LDA on r2SCAN+rVV10 geometries run on Wulff-shaped particle of non-polar orthorhombic (Pbcn) HfO2, with water at a chemical potential of -1.5 eV from a free molecule's energy at 0 K, from bulk and surface energies alone (remark: the same calculation in r2SCAN+rVV10 missed its lab check; rough under about 2 nm) finished: equivalent sphere diameter below which it is more stable than the monoclinic (P21/c) phase (at that phase's density) = 0.55 nm
one-shot HSE06 on r2SCAN+rVV10 orbitals and geometries run on Wulff-shaped particle of tetragonal (P42/nmc) ZrO2, bare, from bulk and surface energies alone (remark: the same calculation in r2SCAN+rVV10 missed its lab check; rough under about 2 nm) finished: equivalent sphere diameter below which it is more stable than the monoclinic (P21/c) phase (at that phase's density) = 0.56 nm